Simulation summary

According to PBEsol, the strontium thorium chloride SrThCl6 [R-3] has a second-order elastic constant C33 of 18.10 GPa, a second-order elastic constant C44 of 9.62 GPa, a longitudinal sound velocity v_l (polycrystalline) of 2.150 km s⁻¹, a transverse wave speed c_T in a polycrystalline solid of 1.284 km s⁻¹ and a θ_D from elastic constants of 133.0 K. At the PBEsol level, intermetallic Nb4Mo [I4/m] shows a second-order elastic constant C33 of 300.7 GPa, a second-order elastic constant C44 of 24.95 GPa, a polycrystalline Poisson's ratio ν (Hill average) of 0.404, a longitudinal sound velocity v_l (polycrystalline) of 5.256 km s⁻¹, a transverse wave speed c_T in a polycrystalline solid of 2.106 km s⁻¹ and a θ_D from elastic constants of 276.2 K. According to PBEsol, ordered CuGe0.5Si0.5As2 [I-42m] has a second-order elastic constant C33 of 131.1 GPa, a second-order elastic constant C44 of 44.61 GPa, a polycrystalline Poisson's ratio ν (Hill average) of 0.339, a longitudinal sound velocity v_l (polycrystalline) of 4.709 km s⁻¹, a transverse wave speed c_T in a polycrystalline solid of 2.326 km s⁻¹ and a θ_D from elastic constants of 284.6 K. According to SG4, the cesium rubidium thallium chloride CsRb2TlCl6 [R3] has a second-order elastic constant C33 of 13.42 GPa, a second-order elastic constant C44 of 5.73 GPa, a polycrystalline Poisson's ratio ν (Hill average) of 0.342, a longitudinal sound velocity v_l (polycrystalline) of 2.415 km s⁻¹, a transverse wave speed c_T in a polycrystalline solid of 1.183 km s⁻¹ and a θ_D from elastic constants of 118.2 K. At the PBEsol level, YScPd2Ga2 [P-3m1] shows a second-order elastic constant C33 of 112.4 GPa, a second-order elastic constant C44 of 31.19 GPa, a directionally averaged bare plasma frequency of 4.773 eV, a Drude ħω_p (ab-plane component) of 4.450 eV, an intraband plasma energy for polarisation parallel to the c axis of 5.362 eV and a ρ_0λ averaged over transport directions of 12.30 10⁻¹⁶ Ω m². At the PBEsol level, the scandium silver carbide Sc2Ag2C [R-3m] shows a second-order elastic constant C33 of 162.1 GPa, a second-order elastic constant C44 of 42.63 GPa, a directionally averaged bare plasma frequency of 3.239 eV, a Drude ħω_p (ab-plane component) of 3.660 eV, an intraband plasma energy for polarisation parallel to the c axis of 2.162 eV and a ρ_0λ averaged over transport directions of 18.27 10⁻¹⁶ Ω m². At the HSEsol level, Al4N3P [P3m1] shows a second-order elastic constant C33 of 309.4 GPa, a second-order elastic constant C44 of 72.15 GPa, a polycrystalline Poisson's ratio ν (Hill average) of 0.275, an empirically estimated Vickers hardness of 13.16 GPa, a longitudinal sound velocity v_l (polycrystalline) of 9.577 km s⁻¹ and a transverse wave speed c_T in a polycrystalline solid of 5.336 km s⁻¹. According to PBEsol, intermetallic Y3ZnIn2Al3 [P-62m] has a second-order elastic constant C33 of 114.5 GPa, a second-order elastic constant C44 of 64.21 GPa, a polycrystalline Poisson's ratio ν (Hill average) of 0.260, a longitudinal sound velocity v_l (polycrystalline) of 4.914 km s⁻¹, a transverse wave speed c_T in a polycrystalline solid of 2.797 km s⁻¹ and a θ_D from elastic constants of 332.2 K. According to PBEsol, Zr6ZnP2 [P-62m] has a second-order elastic constant C33 of 193.4 GPa, a second-order elastic constant C44 of 81.25 GPa, a polycrystalline Poisson's ratio ν (Hill average) of 0.286, a longitudinal sound velocity v_l (polycrystalline) of 5.778 km s⁻¹, a transverse wave speed c_T in a polycrystalline solid of 3.164 km s⁻¹ and a θ_D from elastic constants of 396.4 K. At the HISS level, Pb2CaSbBr2Cl [P4/mmm] shows a second-order elastic constant C33 of 74.96 GPa, a second-order elastic constant C44 of 10.69 GPa, a polycrystalline Poisson's ratio ν (Hill average) of 0.308, a longitudinal sound velocity v_l (polycrystalline) of 3.177 km s⁻¹, a transverse wave speed c_T in a polycrystalline solid of 1.673 km s⁻¹ and a θ_D from elastic constants of 171.8 K. At the rVV10 level, the hafnium titanium telluride Hf2TiTe6 [P-3m1] shows a second-order elastic constant C33 of 44.04 GPa, a second-order elastic constant C44 of 14.67 GPa and a polycrystalline Poisson's ratio ν (Hill average) of 0.237. At the PBEsol level, MgBeGe2As4 [I-4] shows a second-order elastic constant C33 of 100.7 GPa, a second-order elastic constant C44 of 44.78 GPa, a highest Gamma-point phonon wavenumber of the calculated cell of 483.4 cm⁻¹, a polycrystalline Poisson's ratio ν (Hill average) of 0.274, a longitudinal sound velocity v_l (polycrystalline) of 4.964 km s⁻¹ and a transverse wave speed c_T in a polycrystalline solid of 2.771 km s⁻¹.